Compound & Space group & Case & Theory & Remark & Result \\
\hline
MgZn3Se4 & P-43m & vanadium (V, which isn't a vacancy) on Zn's site, an ordered alloy & DD-RSH-CAM & this method missed its lab check & highest stable charge 1 e; lowest stable charge 0.00 e \\
GaSb & - & bismuth substitutional on gallium & DFT-HSE06 & a charge may not be stable & highest stable charge 2 e \\
trigonal YOF & - & iron substitutional on yttrium & DFT-HSE06 & a charge may not be stable; the carriers may be the host's own; this method missed its lab check & highest stable charge 3 e \\
α-GeTe & R3m & O on Te's site & DD-RSH-CAM & a further charge may be stable; this method missed its lab check & highest stable charge 0.00 e; lowest stable charge -3 e \\
MgZnO$_2$ & Pmc2$_1$ & boron substitutional on zinc, alloy with an ordered atomic arrangement & DFT-HSE06 & this method missed its lab check & highest stable charge 1 e; lowest stable charge 0.00 e \\
GaAl3P4 & P-43m & Sb on Ga's site, an ordered alloy & r2SCAN with HSE06 band edges & - & highest stable charge 2 e; lowest stable charge 0.00 e \\
GaAlSb2 & P-4m2 & N on Sb's site, an ordered alloy & DD-RSH-CAM & - & highest stable charge 0.00 e \\
F substituting for S in an isolated 2H-MoS$_2$ monolayer biaxially stretched by 2% & - & - & dielectric-dependent range-separated hybrid r2SCAN & a charge is only barely stable & highest stable charge 1 e; lowest stable charge -1 e \\
HfZrO$_4$ & Cmmm & strontium substitutional on hafnium & DFT-HSE06 & a further charge may be stable & highest stable charge 1 e; lowest stable charge -2 e \\
orthorhombic Sb$_2$S$_3$ & - & chromium substitutional on antimony, 4c Wyckoff site, 5 S neighbors, mean distance 2.70 Å & DFT-HSE06 & this method missed its lab check & highest stable charge 0.00 e \\
ferroelectric LiNbO$_3$ & R3c & argon interstitial defect & DD-RSH-CAM & the carriers may be the host's own; a lower state may be missing; the guest may have taken a host atom's site; a further charge may be stable; this method missed its lab check & highest stable charge 4 e; lowest stable charge 0.00 e \\
Mg$_3$CdTe$_4$ & P$\bar{4}$3m & hafnium substitutional on magnesium, alloy with an ordered atomic arrangement & DFT-HSE06 & - & highest stable charge 2 e; lowest stable charge -1 e \\
Pb$_2$ZrTiO$_6$ & R3m & niobium substitutional on lead, substitutional site 3a, coordination number 9 with O ligands, mean bond length at the site 2.77 Å & r2SCAN with HSE06 band edges & a lower state may be missing & highest stable charge 3 e \\
ferroelectric LiTaO3 & R3c & Ca on Li's site & r2SCAN with HSE06 band edges & a further charge may be stable; this method missed its lab check & highest stable charge 1 e; lowest stable charge 0.00 e \\
Al$_7$BN$_8$ & Cm & lithium substitutional on boron, alloy with an ordered atomic arrangement & DD-RSH-CAM & a further charge may be stable & highest stable charge 4 e; lowest stable charge -2 e \\
BiSbTe$_3$ & P2/m & silicon substitutional on bismuth, alloy with an ordered atomic arrangement & DD-RSH-CAM & this method missed its lab check & highest stable charge 0.00 e; lowest stable charge -1 e \\